Calculated properties

| compound | symmetry | method | calculated band gap [eV] |
|---|---|---|---|
| monoclinic As₄SeS₃Cl₄ | Cm | HSE06+D3(BJ) | 1.90 |